RbSc<sub>2</sub>Ti<sub>3</sub>N<sub>6</sub> [P3m1, trigonal]
functional: r²SCAN
calculated bandgap energy: 0.00 eV